compound & space group & system & method & remark & result & lab value \\
\hline
Mg2Pt & No. 225 & - & DFT-PBE & - & density ρ 6.543 g/cm³; mean nearest-neighbour distance 2.718 Å; a-axis lattice constant 6.278 Å; average distance from the Mg site to its 4 nearest neighbors 2.718 Å & - \\
InMn2NaS4 & No. 121 & - & hybrid DFT (HSE06) & - & magnetization M 0.00 μB/atom & - \\
Al3Ga2PSb4 & No. 160 & -1% (0001) biaxial strain & DFT-PBEsol & doubtful: the gap is so narrow that the bands may be crossed or inverted & calculated Eg (direct) 0.025 eV & - \\
BiO6Sr2Ta & No. 87 & - & SevenNet-l3i5 (machine-learned potential) & - & atomic volume 15.2 Å³/atom & - \\
AlSiTa6 & No. 200 & - & SevenNet-l3i5 (machine-learned potential) & - & polycrystalline shear modulus in the Voigt-Reuss-Hill approximation 68.68 GPa; aggregate Young's modulus Y (VRH) 182.3 GPa; elastic modulus C11 304.7 GPa; elastic modulus C12 111.2 GPa; elastic modulus C44 54.47 GPa; Poisson's ratio (Voigt–Reuss–Hill average) 0.327 & - \\
ZnSn2GeO4 & Cm & - & rev-vdW-DF2 & - & calculated Eg (direct) 1.270 eV & - \\
Hg3Se2SnTe2 & No. 47 & - & PET-MAD-S 1.6 (machine-learned potential) & - & polycrystalline shear modulus in the Voigt-Reuss-Hill approximation 17.37 GPa; aggregate Young's modulus Y (VRH) 47.01 GPa; Poisson's ratio (Voigt–Reuss–Hill average) 0.353; vL (polycrystal) 2.962 km s⁻¹; isotropic aggregate VS 1.410 km s⁻¹; θD from the mean sound velocity 157.5 K & - \\
α-cristobalite GeO2 & - & +1% strain applied along the [110] axis & SevenNet-0 (machine-learned potential) & - & E_strain 0.144 meV/atom; uniaxial stress (+ tensile, − compressive) 0.295 GPa & - \\
WVC2 & Pmm2 & -2.25% biaxial strain in the (100) plane & PET-MAD-S 1.6 (machine-learned potential) & - & E_strain 20.98 meV/atom; average in-plane stress (tensile positive) -15.46 GPa & - \\
Al5CoMoTi & No. 123 & - & DFT-PBE & - & E_f -0.26 eV atom⁻¹ & - \\
Al2Mo & No. 123 & +0.75% (001) biaxial strain & DFT (LDA) & - & N(E) within ~0.2 eV of EF 0.508 states/eV per atom; average band velocity magnitude at EF 4.085 10⁵ m/s & - \\
Al3AsGa3N5 & No. 8 & +2% (010) biaxial strain & LAK & doubtful & N(E) within ~0.4 eV of EF 0.050 states/eV per atom & - \\
Al4AsP2Sb & No. 111 & -1.2% strain applied along the [110] axis & DFT-PBE & - & lowest zone-center optical phonon frequency (negative if imaginary) 86.26 cm⁻¹ & - \\
Bi2Ga4PSb & No. 121 & at a pressure of 0.5 GPa & DFT-PBEsol & - & atomic volume 27.3 Å³/atom & - \\
FeMo & No. 67 & -1% strain applied along the [100] axis & DFT-PBEsol & - & atomic volume 13.2 Å³/atom & - \\
KMgSb & No. 129 & - & DFT-PBEsol & doubtful & harmonic mean of the directional hole effective masses 0.526 m_0 & - \\
La2FeAlO6 & P4/mmm & - & vdW-DF-cx & - & magnetization M 0.12 μB/atom & - \\
Heusler Ag2InLi & No. 225 & - & PBEsol+SOC & - & N(E) within ~0.2 eV of EF 0.268 states/eV per atom; average band velocity magnitude at EF 12.56 10⁵ m/s & - \\
CoGa5Y & No. 123 & - & DFT-PBEsol & - & atomic volume 16.8 Å³/atom & - \\
Bi2Te3 & No. 166 & -0.5% (0001) biaxial strain & PBE+D3 & - & E_strain 0.366 meV/atom; average in-plane stress (tensile positive) -0.338 GPa & - \\
AlCMn3 & No. 221 & FM ordering & WC & - & N(E) within ~0.4 eV of EF 0.862 states/eV per atom; spin polarization near EF -31.77 %; maximum atom-resolved spin moment 1.367 Bohr magnetons & AlCMn3 (perovskite type, Pm-3m): ordered moment = 1.25 μB (for Mn) \\
O8Ti3W & No. 12 & +0.75% (010) biaxial strain & DFT-PBE & - & largest Ti–ligand distance in the first coordination shell 2.044 Å; relative change in the (010) interplanar spacing -0.516 % & - \\
S2Ti & No. 164 & - & r2SCAN+rVV10 & - & lowest zone-center optical phonon frequency (negative if imaginary) 136.0 cm⁻¹ & - \\
IrO6Sr2V & No. 87 & (110) biaxial strain, ε∥ = +3%, ε⊥ = 0 & DFT (r2SCAN) & - & mean nearest-neighbour distance 2.074 Å; minimum first-shell distance around Ir 2.035 Å; largest Ir–ligand distance in the first coordination shell 2.084 Å & - \\